r2SCAN+rVV10 gives Ca2ThS3 [P63/mmc] a net magnetic moment of 0.00 μB/atom.
r2SCAN+U gives Cu1 O3 V1 [#139] a volume of 44.9 Å³/atom.
r2SCAN+U gives Br1 Fe3 O8 Pb4 [#123] a density of 8.25 g/cm³ and an energy above competing phases of 22 meV/atom.
HSE06 hybrid DFT predicts that Ag1 F6 Nb1 [#132] has a computed least direct gap of 4.74 eV.
r2SCAN meta-GGA gives Ca5 In1 Mg4 [#123] a density of 2.24 g/cm³, an energy above competing phases of 47 meV/atom, a cohesive energy of 2.15 eV/atom and a states at Fermi level of 0.72 per eV per atom.
DFT (PBE) predicts that LiNi2Al [Fm-3m] has a net magnetic moment of 0.00 μB/atom.
r2SCAN meta-GGA predicts that Rb2 Te3 [#71] has a density of 4.56 g/cm³, an energy above competing phases of 7 meV/atom and a cohesive energy of 2.53 eV/atom.
r2SCAN meta-GGA predicts that RbIrO2 [R-3m] has a density of 9.32 g/cm³, an energy above competing phases of 103 meV/atom and a cohesive energy of 4.42 eV/atom.
r2SCAN meta-GGA gives Mg2ScCr3S8 [R-3m] a spin polarisation of a current along its best direction of 0.0 %, a largest altermagnetic splitting of 0.00 eV and a mean altermagnetic splitting of 0.000 eV.
a learned potential, which relaxed it where DFT didn't gives Sr3CoO5 [P63mc] a volume, as a learned potential alone relaxes it of 16.49 Å³ per atom, a formation energy, as a learned potential alone relaxes it of -2.421 eV per atom and an energy above rivals, as a learned potential alone relaxes it of 86 meV per atom.
r2SCAN meta-GGA gives Cd1 O6 Pb2 W1 [#225] a net magnetic moment of 0.00 μB/atom.
r2SCAN meta-GGA predicts that Au2 Bi3 Pd1 [#63] has a shear modulus of 15 GPa and a Young's modulus of 43 GPa.